DFT results

Compound & Symmetry & Case & Theory & Remark & Result \\
\hline
SbAs3O4F4 & P1 & - & RS-DDH & - & calculated bandgap 5.90 eV \\
ScRhCu₄ & No. 216 & - & PET-OMAD-S (machine-learned potential) & - & V/N 12.9 Å³/atom \\
CaPb2Br5Cl & Cm & - & r2SCAN & - & a 17.29 Å; lattice parameter b 4.412 Å; cell length c 7.924 Å; volumetric mass density 4.887 g cm⁻³; mean distance to the closest neighbouring atom 2.903 Å; angle between the a and c axes of the conventional cell 90.22 deg \\
MgZrIrCo & No. 216 & - & PBEsol & - & ΔE_f -0.46 eV/atom \\
Ti₃ReNi₂ & No. 123 & - & HISS & - & density of electronic states g(E) within roughly 0.2 eV on either side of the Fermi level 0.593 states/eV per atom \\
Au2AlAsS4 & P1 & - & r2SCAN & doubtful: it relaxed to a cell whose proportions differ from the given one's by over 8% & Debye characteristic temperature from elastic data 153.9 K \\
B₂PAs & No. 115 & - & PBEsol & - & V/N 12.5 Å³/atom \\
Al₄NP₃ & No. 8 & - & GFN1-xTB (tight binding) & - & V/N 19.2 Å³/atom \\
PtNiAl₂ & No. 119 & - & r2SCAN & - & density of electronic states g(E) within roughly 0.2 eV on either side of the Fermi level 0.230 states/eV per atom; average band velocity magnitude at E_F 8.015 10⁵ m/s; Drude ħω_p (rms average over x, y and z) 5.644 eV; ω_p (basal plane) 6.235 eV; c-axis unscreened plasma energy 4.220 eV; bulk resistivity × MFP, directional mean 13.52 10⁻¹⁶ Ω m² \\
Ba2CdGa2O6 & C2/m & - & HISS & - & calculated direct gap E_g,dir 4.151 eV \\
Cs2HfCl4Br2 & I4/mmm & - & GW (G0W0 from PBE) & - & calculated bandgap 6.27 eV \\
BVO₄ & No. 141 & - & PBEsol+U & - & conduction-band effective mass 2.47 m₀ \\
LiTa3O8 & C2/c & - & r2SCAN & - & mean clamped-ion dielectric constant 4.717; n_avg (long-wavelength limit, mean over directions) 2.172 \\
SrPtP & No. 187 & - & AM05 & - & V/N 21.6 Å³/atom \\
Hf₂GaSi₃ & No. 166 & - & v2-sregTM & - & density of electronic states g(E) within roughly 0.2 eV on either side of the Fermi level 0.497 states/eV per atom \\
ZnIn₂GeN₄ & No. 121 & - & WC & doubtful: it includes the strain energy of another functional's geometry & ΔE_f -0.09 eV/atom \\
Ta₂W₄Ti & No. 166 & - & PBEsol & - & bulk modulus B_0 253 GPa \\
NiSn₄ & No. 69 & - & PBEsol & - & V/N 23.2 Å³/atom \\
GaAlAsSb & No. 25 & under 4.5 GPa & LDA & - & calculated bandgap 0.26 eV \\
Tl₂CdPbBr₆ & No. 146 & - & SevenNet-l3i5 (machine-learned potential) & without LO-TO splitting & highest optical phonon frequency at Γ 145 cm⁻¹ \\
Mg₇S₂Se₃Te₂ & No. 160 & - & HSE06 & - & ΔE_f -1.31 eV/atom \\
Cr3Ge & Pm-3n & - & LDA & - & density of electronic states g(E) within roughly 0.2 eV on either side of the Fermi level 0.706 states/eV per atom \\
LiIn2SbTe2 & I-4m2 & -1.5% biaxial strain in the (110) plane & PBEsol & - & energy relative to the unstrained structure 1.766 meV atom⁻¹; mean in-plane normal stress in the tension-positive convention -0.584 GPa \\
CaMgAg₄ & No. 216 & - & rSCAN & - & V/N 20.5 Å³/atom \\